According to WC, MnNi$_2$Al$_3$ (space group P4/mmm) (remark: doubtful: it includes the strain energy of another functional's geometry) has a formation energy from the elements of -0.52 eV atom⁻¹. According to GW (G0W0@PBEsol), Ag2HgSiS4 (space group Pmn21) has a computed bandgap energy of 1.35 eV. At the DFT-PBEsol level, HfZr$_2$Co$_9$ (space group R-3m) (-1% biaxial strain in the (0001) plane) shows a mean density of states in a window of roughly ±0.4 eV centred on E$_F$ of 1.461 states/eV per atom, an energy difference ΔE with respect to the unstrained lattice of 3.476 meV per atom and an average of the two in-plane principal stresses (tension taken as positive) of -4.712 GPa. According to r²SCAN0, Y$_4$Hf$_3$Si$_3$O$_{18}$ (space group Cm) (on the lattice of Y4Hf3Ti3O18) has a computed direct band gap of 6.311 eV. According to DFT-PBEsol, Nb$_2$IrAl$_5$ (space group C2/m) has a lowest optical-branch frequency at the BZ center (negative for an imaginary mode) of -44.55 cm⁻¹. According to DFT-PBEsol, CaTiF$_5$ (space group C2/m) (on the lattice of CaCrF5) (remark: doubtful: it relaxed to a cell whose proportions differ from the given one's by over 8%) has a net magnetic moment μ of 0.00 μ_B/atom. According to DFT-PBEsol, TiMoRu$_2$ (space group P4/mmm) (-0.8% biaxial strain in the (100) plane) has a mean Fermi velocity ⟨v$_F$⟩ of 4.282 10⁵ m/s, an energy difference ΔE with respect to the unstrained lattice of 2.837 meV per atom and an average of the two in-plane principal stresses (tension taken as positive) of -3.790 GPa. At the DFT-r2SCAN level, TaPt (space group Pm-3m) (remark: doubtful: two programs disagree under PBEsol) shows an index of refraction at 589 nm of 0.658, an index of refraction at 193 nm of 2.284 and an extinction coefficient at 193 nm of 2.804. According to LAK, Pb$_2$GeO$_4$ (lead orthogermanate) (space group I4/mmm) has a photon energy at which the absorption coefficient reaches 10 μm⁻¹ of 3.700 eV, a reflectivity R(λ = 589 nm) of 19.01 %, an index of refraction at 589 nm of 2.546, an extinction coefficient at 589 nm of 0.000, an index of refraction at 193 nm of 2.653 and an extinction coefficient at 193 nm of 1.533. According to DFT-PBEsol, Ru$_6$PtNi$_2$ (space group P-3m1) (on the lattice of Fe6PtNi2) has a nearest-neighbor distance averaged over all atoms of 2.507 angstrom and a mean Ru-site bond distance (CN = 12) of 2.552 angstrom. According to DFT-r2SCAN, Ag$_4$CuNiSn$_2$ (space group Pm) has a mean density of states in a window of roughly ±0.2 eV centred on E$_F$ of 0.339 states/eV per atom. According to DFT-HSE06, Ta$_3$VNi$_2$ (space group Fmm2) has a mean density of states in a window of roughly ±0.2 eV centred on E$_F$ of 0.756 states/eV per atom. At the DFT-PBEsol level, NiBi$_2$O$_6$ (space group P4$_2$/mnm) (no spin) shows a mean density of states in a window of roughly ±0.4 eV centred on E$_F$ of 0.440 states/eV per atom and an energy with respect to the ferromagnetically initialized state of 11.93 meV per Ni atom. According to DFT (LDA), SnGe$_3$Te$_4$ (space group Pmmm) (remark: doubtful: it includes the strain energy of another functional's geometry) has a formation energy from the elements of -0.10 eV atom⁻¹. At the PET-MAD-S 1.6 (machine-learned potential) level, Sc2Ge3 (space group Immm) shows a Voigt–Reuss–Hill shear modulus of 55.81 GPa, a polycrystalline Young's modulus (Hill) of 137.1 GPa, a VRH Poisson's ratio of 0.229, a speed of sound (longitudinal, polycrystalline) of 5.412 km/s, a transverse elastic wave velocity in the polycrystal of 3.211 km/s and a θ$_D$ from elastic constants of 397.5 K. At the DFT-r2SCAN level, Ca$_4$PbSeI$_2$ (space group P2/m) shows a mean Ca-site bond distance (CN = 6) of 3.241 angstrom.